With r2SCAN meta-GGA, we obtain for wurtzite Al0.67Sc0.33N with Mg on 6.25% of the cation sites and compensating vacancies on 2.08% of the N sites (stress-free, one quasi-random Al29Sc16Mg3N47 cell, single domain) (remark: not checked against measurements) a stress-form piezoelectric constant (e33) of 2.56 C m⁻², a stress-form piezoelectric constant (e31) of -0.64 C m⁻², a stress-form piezoelectric constant (e15) of -0.24 C m⁻² and an e31,f of -2.33 C m⁻².